Calculated properties

ordered In0.5Ga0.5Se (C2/c, #15) / HSE / lattice constant a 10.37 Å / b 8.493 Å / c-axis length 6.279 Å / calculated density 5.107 g/cm3 / nearest-neighbor distance averaged over all atoms 2.593 Å / angle between the a and c axes of the conventional cell 126.3 deg
Al3NiCoRu (P4mm, #99), +1% equibiaxial strain in (110) / r²SCAN / lattice constant a 2.934 Å / c-axis length 8.595 Å / calculated density 6.723 g/cm3 / nearest-neighbor distance averaged over all atoms 2.495 Å / shortest Ni–neighbor distance in the first coordination shell 2.489 Å / maximum distance from Ni to its first-shell neighbors 2.934 Å
FeYC (P4/nmm, #129) / r²SCAN / lattice constant a 3.378 Å / c-axis length 7.745 Å / calculated density 5.891 g/cm3 / nearest-neighbor distance averaged over all atoms 2.216 Å / average distance from C to its 4 nearest neighbors 1.953 Å
In2Sc3YN6 (P2/m, #10) / HSE / lattice constant a 5.673 Å / b 3.261 Å / c-axis length 7.944 Å / calculated density 6.073 g/cm3 / nearest-neighbor distance averaged over all atoms 2.276 Å / angle between the a and c axes of the conventional cell 90.19 deg